HfZrO4 (Pc), C on O's site next to N on O's site, polar orthorhombic phase, Hf and Zr in alternate (001) planes, charge 0, spin 1/2, on the O site with 2 Hf and 2 Zr at a mean 2.19 Å and the O site with 2 Hf and 2 Zr at a mean 2.19 Å, about C1 symmetry, nucleus: O with 2 Zr at 2.03 to 2.18 Å and 1 Hf at 2.10 Å, 2.73 Å from the atom with the most spin; DFT-HSE06; smallest-magnitude principal value of the ¹⁷O hyperfine tensor: -4.68 MHz; intermediate-magnitude principal value of the ¹⁷O hyperfine tensor: -4.73 MHz; ¹⁷O principal hyperfine coupling constant (largest in magnitude): -16.9 MHz; core-polarization contribution to the ¹⁷O isotropic hyperfine coupling constant: 2.99 MHz
anatase (titanium dioxide), titanium-site scandium, charge 0, spin 1/2, about C2v symmetry, nucleus: O with 2 Ti at 2.09 Å and 1 Sc at 2.24 Å, with the most spin; DFT-HSE06 (remark: a lower, rearranged state exists); smallest-magnitude principal value of the ¹⁷O hyperfine tensor: 79.4 MHz; intermediate-magnitude principal value of the ¹⁷O hyperfine tensor: 81.0 MHz; ¹⁷O principal hyperfine coupling constant (largest in magnitude): -307 MHz; core-polarization contribution to the ¹⁷O isotropic hyperfine coupling constant: 111 MHz
alpha-alumina, oxygen-site fluorine neighboring aluminum-site zirconium, charge +1, spin 1/2, about C1 symmetry, nucleus: O with 3 Al at 1.83 to 1.99 Å and 1 Zr at 2.16 Å, 2.16 Å from the atom with the most spin; DFT-HSE06; smallest-magnitude principal value of the ¹⁷O hyperfine tensor: 2.17 MHz; intermediate-magnitude principal value of the ¹⁷O hyperfine tensor: 3.24 MHz; ¹⁷O principal hyperfine coupling constant (largest in magnitude): -13.3 MHz; core-polarization contribution to the ¹⁷O isotropic hyperfine coupling constant: 2.50 MHz
4H-silicon carbide, silicon-site magnesium neighboring carbon-site oxygen, 4H polytype, charge -1, spin 1/2, on the hexagonal site of C and the quasi-cubic site of Si, about Cs symmetry, nucleus: O with 2 Si at 1.75 Å and 1 Mg at 2.05 Å, part of the defect, 2.59 Å from the atom with the most spin; DFT-HSE06; smallest-magnitude principal value of the ¹⁷O hyperfine tensor: -49.7 MHz; intermediate-magnitude principal value of the ¹⁷O hyperfine tensor: -49.8 MHz; ¹⁷O principal hyperfine coupling constant (largest in magnitude): -58.8 MHz; core-polarization contribution to the ¹⁷O isotropic hyperfine coupling constant: 1.46 MHz
hafnon (hafnium silicate), hafnium-site titanium neighboring a hafnium-site vacancy, charge -1, spin 1/2, about C1 symmetry, nucleus: O with 1 Si at 1.58 Å and 1 Hf at 2.00 Å, 2.9 Å from the atom with the most spin; DFT-HSE06 (remark: this charge is never the stable one); smallest-magnitude principal value of the ¹⁷O hyperfine tensor: 0.36 MHz; intermediate-magnitude principal value of the ¹⁷O hyperfine tensor: 0.46 MHz; ¹⁷O principal hyperfine coupling constant (largest in magnitude): -12.4 MHz; core-polarization contribution to the ¹⁷O isotropic hyperfine coupling constant: 3.29 MHz
m-zirconia, zirconium-site aluminum neighboring an interstitial fluorine atom, charge -1, spin 1/2, about C1 symmetry, nucleus: O with 3 Zr at 2.05 to 2.11 Å, 4.6 Å from the atom with the most spin; DFT-HSE06 (remark: this charge is never the stable one); smallest-magnitude principal value of the ¹⁷O hyperfine tensor: -1.29 MHz; intermediate-magnitude principal value of the ¹⁷O hyperfine tensor: -1.48 MHz; ¹⁷O principal hyperfine coupling constant (largest in magnitude): -10.2 MHz; core-polarization contribution to the ¹⁷O isotropic hyperfine coupling constant: 2.37 MHz
hexagonal lanthanum oxide (P-3m1), lanthanum-site vanadium, charge +1, spin 1/2, about Cs symmetry, nucleus: O with 1 V at 1.86 Å and 3 La at 2.56 to 2.62 Å, 1.86 Å from the atom with the most spin; DFT-HSE06; smallest-magnitude principal value of the ¹⁷O hyperfine tensor: 8.37 MHz; intermediate-magnitude principal value of the ¹⁷O hyperfine tensor: 9.46 MHz; ¹⁷O principal hyperfine coupling constant (largest in magnitude): -19.3 MHz; core-polarization contribution to the ¹⁷O isotropic hyperfine coupling constant: 4.52 MHz
rutile SnO2 (P42/mnm), Mn on Sn's site, charge -1, spin 2, about C2h symmetry, nucleus: O with 2 Sn at 2.04 Å and 1 Mn at 2.05 Å, 2.05 Å from the atom with the most spin, mean of 2 alike; DFT-HSE06; smallest-magnitude principal value of the ¹⁷O hyperfine tensor: -6.38 MHz; intermediate-magnitude principal value of the ¹⁷O hyperfine tensor: -7.39 MHz; ¹⁷O principal hyperfine coupling constant (largest in magnitude): -7.86 MHz; core-polarization contribution to the ¹⁷O isotropic hyperfine coupling constant: 0.07 MHz
IGZO (P2/m), gallium-site tungsten, Ga and Zn ordered in rows, charge +1, spin 1, about Cs symmetry, nucleus: O with 1 W at 2.03 Å and 3 In at 2.21 to 2.26 Å, 2.03 Å from the atom with the most spin; DFT-HSE06; smallest-magnitude principal value of the ¹⁷O hyperfine tensor: -2.46 MHz; intermediate-magnitude principal value of the ¹⁷O hyperfine tensor: -2.85 MHz; ¹⁷O principal hyperfine coupling constant (largest in magnitude): 6.69 MHz; core-polarization contribution to the ¹⁷O isotropic hyperfine coupling constant: 2.96 MHz
C-type yttrium oxide, yttrium-site germanium neighboring yttrium-site hafnium, charge -1, spin 1/2, on the Y site with 6 O at a mean 2.28 Å and the Y site with 6 O at a mean 2.28 Å, about C1 symmetry, nucleus: O with 1 Hf at 2.05 Å and 2 Y at 2.26 to 2.27 Å, 3.18 Å from the atom with the most spin; DFT-HSE06; smallest-magnitude principal value of the ¹⁷O hyperfine tensor: -9.07 MHz; intermediate-magnitude principal value of the ¹⁷O hyperfine tensor: -9.17 MHz; ¹⁷O principal hyperfine coupling constant (largest in magnitude): -16.8 MHz; core-polarization contribution to the ¹⁷O isotropic hyperfine coupling constant: 1.91 MHz
monoclinic hafnium oxide, oxygen-site carbon neighboring hafnium-site titanium, charge -1, spin 1/2, on the O site with 4 Hf at a mean 2.20 Å, about C1 symmetry, nucleus: O with 1 Ti at 2.02 Å and 2 Hf at 2.04 to 2.10 Å, 2.73 Å from the atom with the most spin; DFT-HSE06 (remark: this charge is never the stable one); smallest-magnitude principal value of the ¹⁷O hyperfine tensor: -4.12 MHz; intermediate-magnitude principal value of the ¹⁷O hyperfine tensor: -4.61 MHz; ¹⁷O principal hyperfine coupling constant (largest in magnitude): -11.4 MHz; core-polarization contribution to the ¹⁷O isotropic hyperfine coupling constant: 1.62 MHz
rutile germanium dioxide (P42/mnm), oxygen divacancy, charge +1, spin 1/2, about C2h symmetry, nucleus: O with 3 Ge at 1.85 to 1.95 Å, 3.14 Å from the atom with the most spin, mean of 4 alike; DFT-HSE06; smallest-magnitude principal value of the ¹⁷O hyperfine tensor: -8.52 MHz; intermediate-magnitude principal value of the ¹⁷O hyperfine tensor: -8.66 MHz; ¹⁷O principal hyperfine coupling constant (largest in magnitude): -14.3 MHz; core-polarization contribution to the ¹⁷O isotropic hyperfine coupling constant: 1.21 MHz
cubic indium oxide, indium-site hafnium neighboring an indium-site vacancy, charge -1, spin 1/2, on the In site with 6 O at a mean 2.18 Å and the In site with 6 O at a mean 2.19 Å, about C1 symmetry, nucleus: O with 3 In at 2.16 to 2.30 Å, with the most spin; DFT-HSE06 (remark: this charge is never the stable one); smallest-magnitude principal value of the ¹⁷O hyperfine tensor: 84.0 MHz; intermediate-magnitude principal value of the ¹⁷O hyperfine tensor: 84.6 MHz; ¹⁷O principal hyperfine coupling constant (largest in magnitude): -302 MHz; core-polarization contribution to the ¹⁷O isotropic hyperfine coupling constant: 111 MHz
magnesium oxide (Fm-3m), magnesium-site titanium neighboring an oxygen-site vacancy, charge -1, spin 3/2, about C4v symmetry, nucleus: O with 6 Mg at 2.09 to 2.13 Å, 4.5 Å from the atom with the most spin, mean of 4 alike; DFT-HSE06; smallest-magnitude principal value of the ¹⁷O hyperfine tensor: 1.48 MHz; intermediate-magnitude principal value of the ¹⁷O hyperfine tensor: 1.74 MHz; ¹⁷O principal hyperfine coupling constant (largest in magnitude): 2.04 MHz; core-polarization contribution to the ¹⁷O isotropic hyperfine coupling constant: -0.05 MHz
monoclinic gallium oxide, gallium-site mercury, charge 0, spin 1/2, on the Ga site with 6 O at a mean 2.00 Å, about C1 symmetry, nucleus: O with 2 Ga at 1.82 Å and 1 Hg at 2.10 Å, 2.1 Å from the atom with the most spin; DFT-HSE06; smallest-magnitude principal value of the ¹⁷O hyperfine tensor: -41.8 MHz; intermediate-magnitude principal value of the ¹⁷O hyperfine tensor: -42.2 MHz; ¹⁷O principal hyperfine coupling constant (largest in magnitude): -109 MHz; core-polarization contribution to the ¹⁷O isotropic hyperfine coupling constant: 18.1 MHz
zircon-type ZrSiO4, zirconium-site yttrium neighboring an oxygen-site vacancy, charge 0, spin 1/2, about Cs symmetry, nucleus: O with 1 Si at 1.62 Å, 1 Zr at 2.12 Å and 1 Y at 2.34 Å, 3.53 Å from the atom with the most spin, mean of 2 alike; DFT-HSE06 (remark: this charge is never the stable one); smallest-magnitude principal value of the ¹⁷O hyperfine tensor: -2.20 MHz; intermediate-magnitude principal value of the ¹⁷O hyperfine tensor: -2.30 MHz; ¹⁷O principal hyperfine coupling constant (largest in magnitude): -7.56 MHz; core-polarization contribution to the ¹⁷O isotropic hyperfine coupling constant: 1.24 MHz
α-quartz silica (P3221), silicon-site hafnium neighboring silicon-site magnesium, charge -1, spin 1/2, about C1 symmetry, nucleus: O with 1 Si at 1.58 Å and 1 Mg at 1.88 Å, 2.41 Å from the atom with the most spin; DFT-HSE06 (remark: HSE06, which gave the structure, may spread the hole too far); smallest-magnitude principal value of the ¹⁷O hyperfine tensor: -12.2 MHz; intermediate-magnitude principal value of the ¹⁷O hyperfine tensor: -12.8 MHz; ¹⁷O principal hyperfine coupling constant (largest in magnitude): -103 MHz; core-polarization contribution to the ¹⁷O isotropic hyperfine coupling constant: 25.1 MHz